Computed values

Q: What does DFT (r2SCAN) give for Mn₃Ir₂₅ (R3) (remark: the magnetic order is undecided)?
A: The max. atomic moment is 3.55 Bohr magnetons, the magnetization is 0.08 T, the absolute spin polarisation at the Fermi level is 1 % and the lowest energy among non-FM spin configurations, referenced to FM is -72 meV per magnetic atom.

Q: What does r²SCAN+U give for MgMoO₃ (Cmcm)?
A: The max. atomic moment is 0.54 Bohr magnetons, the magnetization is 0.00 T and the lowest energy among non-FM spin configurations, referenced to FM is -39 meV per magnetic atom.

Task: estimate the r²SCAN+rVV10 result for BiRuO₅ (P-1).
Answer: max. atomic moment 0.28 Bohr magnetons, magnetization 0.00 T and lowest energy among non-FM spin configurations, referenced to FM -14 meV per magnetic atom

Q: What does DFT (r2SCAN) give for Mn₂FeCo (P4/nmm)?
A: The max. atomic moment is 3.40 Bohr magnetons, the magnetization is 0.00 T, the absolute spin polarisation at the Fermi level is 0.00 % and the lowest energy among non-FM spin configurations, referenced to FM is -98 meV per magnetic atom.

Q: What does r²SCAN+rVV10 give for Fe3Ni3Sb4 (C2/m) (remark: the magnetic order is undecided)?
A: The max. atomic moment is 2.92 Bohr magnetons, the magnetization is 0.58 T, the absolute spin polarisation at the Fermi level is 10 % and the lowest energy among non-FM spin configurations, referenced to FM is 0.0 meV per magnetic atom.

Q: What does DFT (r2SCAN) give for FeN (Cmcm)?
A: The max. atomic moment is 3.24 Bohr magnetons and the magnetization is 0.00 T.

Q: What does DFT (r2SCAN) give for FeCoAl₂ (P2/m)?
A: The max. atomic moment is 2.05 Bohr magnetons, the magnetization is 0.00 T, the absolute spin polarisation at the Fermi level is 0.00 % and the lowest energy among non-FM spin configurations, referenced to FM is -9 meV per magnetic atom.

Q: What does DFT (r2SCAN) give for GeV₄O₈ (F-43m) (remark: the magnetic order is undecided)?
A: The max. atomic moment is 1.30 Bohr magnetons and the magnetization is 0.00 T.